IGZO (P2/m), technetium incorporated on the gallium sublattice, Ga and Zn ordered in rows, charge +3, spin 1/2, about Cs symmetry, nucleus: Zn with 4 O at 1.91 to 2.07 Å, 3.34 Å from the atom with the most spin, mean of 2 alike
functional: r²SCAN on HSE06 geometries
zinc-67 nuclear quadrupole coupling constant (NQCC): 14.9 MHz
spin-up minus spin-down electron count in the atom's Voronoi cell: 0.001 electrons

zinc(II) oxide, tin-vacancy pair (Sn_Zn–V_Zn), charge +2, spin 1, about Cs symmetry, nucleus: Zn with 4 O at 1.94 to 2.00 Å, 2.0 Å from the atom with the most spin, mean of 2 alike
functional: HSE
zinc-67 nuclear quadrupole coupling constant (NQCC): 16.9 MHz
asymmetry parameter of the electric-field-gradient (EFG) tensor: 0.23
spin-up minus spin-down electron count in the atom's Voronoi cell: 0.006 electrons
net s-electron spin within the atom's projector augmented-wave sphere: -0.005 electrons
p-projected spin magnetization within the atom's PAW sphere: -0.007 electrons
atomic d spin population ρd (PAW sphere): 0.017 electrons